Task: estimate the DFT (PBEsol) result for a (11-20)-oriented surface of AgInSn (P3m1, #156) (6.8 Å film).
Answer: DOS near EF (about ±0.2 eV) 0.451 states/eV per atom

Q: What does DFT (PBEsol) give for a (110)-oriented surface of Cu (5.0 Å film) (remark: doubtful)?
A: The DOS near EF (about ±0.2 eV) is 0.377 states/eV per atom.

Task: estimate the DFT-LDA result for a (0001)-oriented surface of AuAg3 (P63/mmc, #194) (9.4 Å film) (remark: doubtful).
Answer: DOS near EF (about ±0.2 eV) 0.220 states/eV per atom

Q: What does DFT (PBE) give for L12 Pt3Ni (Pm-3m, #221) (remark: not the ground state)?
A: The DOS near EF (about ±0.2 eV) is 1.635 states/eV per atom, the mean Fermi velocity ⟨vF⟩ is 2.904 10⁵ m/s, the spin polarization near EF is -45.61 % and the max. atomic spin moment ms is 0.812 μB.

Q: What does DFT (PBEsol) give for the (110) surface of CoNiAl2 (Pmm2) (8.7 Å film)?
A: The DOS near EF (about ±0.2 eV) is 0.882 states/eV per atom.

Task: estimate the r2SCAN meta-GGA result for a (001)-oriented surface of WGeSi (Cmcm, #63) (6.9 Å film).
Answer: DOS near EF (about ±0.2 eV) 0.606 states/eV per atom

Task: estimate the DFT (PBEsol) result for a (11-20)-oriented surface of NiFe (R-3m, #166) (8.7 Å film).
Answer: DOS near EF (about ±0.2 eV) 1.068 states/eV per atom, spin polarization near EF -58.27 % and max. atomic spin moment ms 2.915 μB

Q: What does r2SCAN meta-GGA give for a (100)-oriented surface of TaNb4Ru5 (C2/m, #12) (6.6 Å film)?
A: The DOS near EF (about ±0.2 eV) is 0.811 states/eV per atom.

Q: What does DFT (PBEsol) give for a slab model of the (110) surface of PbBi (about 12 Å thick ({100} on the underlying cubic axes))?
A: The DOS near EF (about ±0.2 eV) is 0.609 states/eV per atom.

Q: What does DFT-LDA give for MnFeGaAs (P21, #4)?
A: The DOS near EF (about ±0.2 eV) is 0.747 states/eV per atom, the spin polarization near EF is -48.29 % and the max. atomic spin moment ms is 1.759 μB.

Task: estimate the DFT (PBEsol) result for the (110) surface of MnP-type NiSi (Pnma) (7.0 Å film).
Answer: DOS near EF (about ±0.2 eV) 0.398 states/eV per atom

Q: What does r2SCAN meta-GGA give for a (110)-oriented surface of Hf2ZrCN2 (I4mm, #107) (4.5 Å film) (remark: doubtful)?
A: The DOS near EF (about ±0.2 eV) is 0.419 states/eV per atom.

Task: estimate the DFT (PBE) result for a (010)-oriented surface of Zr4CN3 (C2/m, #12) (6.4 Å film).
Answer: DOS near EF (about ±0.2 eV) 0.646 states/eV per atom

Q: What does DFT (PBEsol) give for a (11-20)-oriented surface of IrPd2NiSi2 (P3m1, #156) (5.9 Å film)?
A: The DOS near EF (about ±0.2 eV) is 0.504 states/eV per atom.

Task: estimate the DFT (PBE) result for the (110) surface of MnCo3 (Pmmm) (8.1 Å film) (remark: doubtful).
Answer: DOS near EF (about ±0.2 eV) 1.358 states/eV per atom

Q: What does DFT (PBEsol) give for C11b NbSi2 (I4/mmm)?
A: The DOS near EF (about ±0.2 eV) is 0.314 states/eV per atom and the mean Fermi velocity ⟨vF⟩ is 6.778 10⁵ m/s.

Task: estimate the DFT-LDA result for the (10-10) surface of hexagonal FeGe (P6/mmm) (5.7 Å film).
Answer: DOS near EF (about ±0.2 eV) 0.761 states/eV per atom, spin polarization near EF -39.66 % and max. atomic spin moment ms 2.021 μB

Task: estimate the DFT (PBEsol) result for a (10-10)-oriented surface of NiAs-type NiBi (7.1 Å film).
Answer: DOS near EF (about ±0.2 eV) 0.930 states/eV per atom

Task: estimate the DFT (PBE) result for Si3C2Ge (I-4m2).
Answer: DOS near EF (about ±0.2 eV) 0.196 states/eV per atom

Task: estimate the r2SCAN meta-GGA result for a (100)-oriented surface of Zr5C2N3 (C2/m, #12) (3.6 Å film).
Answer: DOS near EF (about ±0.2 eV) 0.352 states/eV per atom

Q: What does DFT (PBEsol) give for a (110)-oriented surface of IrCoAl2 (P4/mmm, #123) (4.1 Å film)?
A: The DOS near EF (about ±0.2 eV) is 1.092 states/eV per atom, the spin polarization near EF is -47.97 % and the max. atomic spin moment ms is 0.890 μB.

Q: What does DFT (PBEsol) give for a (110)-oriented surface of B2 NiAl (Pm-3m, #221) (16.4 Å film)?
A: The DOS near EF (about ±0.2 eV) is 0.494 states/eV per atom.

Q: What does DFT (PBEsol) give for a (111)-oriented surface of bcc Fe (Im-3m, #229) (4.9 Å film) (remark: doubtful)?
A: The DOS near EF (about ±0.2 eV) is 1.172 states/eV per atom and the spin polarization near EF is -32.08 %.

Q: What does r2SCAN meta-GGA give for the (110) surface of HfTaB2 (P4/mmm) (7.0 Å film) (remark: doubtful)?
A: The DOS near EF (about ±0.2 eV) is 0.627 states/eV per atom.

Task: estimate the optB86b-vdW result for a (110)-oriented surface of B2 RhAl (Pm-3m, #221) (12.7 Å film).
Answer: DOS near EF (about ±0.2 eV) 0.325 states/eV per atom

Task: estimate the DFT (PBEsol) result for the (111) surface of Ti (Fm-3m) (14.2 Å film).
Answer: DOS near EF (about ±0.2 eV) 1.892 states/eV per atom

Q: What does DFT (PBEsol) give for NiTi2 (Fm-3m, #225)?
A: The DOS near EF (about ±0.2 eV) is 1.823 states/eV per atom and the mean Fermi velocity ⟨vF⟩ is 2.073 10⁵ m/s.

Task: estimate the DFT (PBEsol) result for a (100)-oriented surface of HfTiSi2 (Pmn21, #31) (7.4 Å film).
Answer: DOS near EF (about ±0.2 eV) 0.601 states/eV per atom

Q: What does DFT (PBEsol) give for a (10-10)-oriented surface of Nb2N3 (P-3m1, #164) (5.2 Å film) (remark: doubtful)?
A: The DOS near EF (about ±0.2 eV) is 0.166 states/eV per atom.

Task: estimate the r2SCAN meta-GGA result for a (010)-oriented surface of Ta3CN2 (Cm, #8) (5.9 Å film).
Answer: DOS near EF (about ±0.2 eV) 0.533 states/eV per atom

Task: estimate the DFT (PBEsol) result for a (110)-oriented surface of Ti2ZrCN2 (I4mm, #107) (4.4 Å film).
Answer: DOS near EF (about ±0.2 eV) 0.461 states/eV per atom

Q: What does DFT (PBE) give for a (010)-oriented surface of PdNiGe2 (P21/m, #11) (5.3 Å film)?
A: The DOS near EF (about ±0.2 eV) is 0.443 states/eV per atom.